[HSE06 hybrid DFT] monoclinic AmCClN2 (#11): calculated bandgap energy = 2.13 eV
[r2SCAN meta-GGA] Ho3In5 (Cmcm): interband contribution to ε2 at 0.5 eV = 76, interband contribution to ε2 at 0.75 eV = 48, interband contribution to ε2 at 1 eV = 37, interband contribution to ε2 at 1.25 eV = 31, interband contribution to ε2 at 1.5 eV = 22, interband contribution to ε2 at 2 eV = 20
[r2SCAN meta-GGA] tetragonal CrNi2Pt (#123): calculated SOC-corrected band gap = 0.00 eV
[r2SCAN+rVV10] monoclinic In2SbSnTe4 (#10): Te 5s PDOS at EF (states/eV/Te atom) = 0.026, Te 5p PDOS at EF (states/eV/Te atom) = 0.27
[HSE06 hybrid DFT] MgAl4O7 (C2/c): calculated bandgap energy = 6.17 eV
[HSE06 hybrid DFT] monoclinic CrNa2S6Sb2 (#12): calculated bandgap energy = 0.00 eV
[r2SCAN meta-GGA] monoclinic FLaO3Se (#14): electron effective mass = 2.60 m_e
[r2SCAN meta-GGA] Ca2Pd3AgAs4 (P-4m2): optical reflectivity R at 450 nm = 27 %, optical reflectivity R at 550 nm = 49 %, optical reflectivity R at 633 nm = 64 %, optical reflectivity R at 650 nm = 66 %
[HSE06 hybrid DFT] orthorhombic Cl2O2ScV (#25): magnitude of the largest V magnetic moment within atomic spheres = 1.56 μ_B
[r2SCAN+rVV10] monoclinic C2H5ClN6PbS (#14): hull distance = 268 meV/atom, cohesive energy per atom = 4.09 eV atom⁻¹, ρ_calc = 3.36 g cm⁻³, formation enthalpy with spin-orbit coupling = -0.111 eV atom⁻¹
[r2SCAN meta-GGA] cubic AgMg2Sc (#216): electronic density of states at the Fermi level N(EF) = 0.52 per eV per atom
[r2SCAN shifted to the HSE06 gap+SOC] monoclinic BiNa3Se6Y2 (#12): refractive index along c* at a wavelength of 589 nm = 2.73, RI at 589 nm (along b) = 2.99, refractive index n along [100] at λ = 589 nm = 2.99
[HSE06 hybrid DFT] tetragonal cadmium tin arsenide (#115): calculated SOC-corrected band gap = 0.00 eV; vs measured: CdSnAs2 (chalcopyrite, I-42d): band gap = 0.26 eV
[r2SCAN meta-GGA] orthorhombic AsSc2Si (#63): As 4p orbital occupancy per atom = 4.1, centre of gravity of the occupied As 4p states with respect to the Fermi energy = -2.86 eV
[r2SCAN+rVV10] monoclinic C4H18Cl4MnN8O4 (#14): m*_DOS (electrons) = 6.3 m_e, effective conduction band density of states (300 K) = 4e+20 cm⁻³, spacing of the two lowest conduction bands in the spin channel of the CBM = 0.00 eV, energy of the opposite-spin conduction band minimum above the CBM = 0.02 eV, valence-band hole effective mass = 27 m_e, valence band DOS mass = 8.7 m_e
[r2SCAN meta-GGA] hexagonal CoGe2In3La3 (#189): In 5s orbital occupancy per atom = 1.1, centre of gravity of the occupied In 5s states with respect to the Fermi energy = -5.76 eV, In 5p orbital occupancy per atom = 2.0, centre of gravity of the occupied In 5p states with respect to the Fermi energy = -2.79 eV, Ge 4s orbital occupancy per atom = 1.3, centre of gravity of the occupied Ge 4s states with respect to the Fermi energy = -8.40 eV